Si, Au_{Si}–N_{Si} center, charge 0, C3v symmetry by PBEsol at r2SCAN's lattice (remark: the ground state's spin is unsure; another spin is lower in r2SCAN) => average distance between the defect N and its 3 neighbouring Si atoms in a supercell of 64 lattice sites sampled at a single k-point 1.863 Å